Cr2CdGeO6 in R3
functional: PBEsol+U
highest spin magnetic moment among all atomic sites: 2.927 μ_B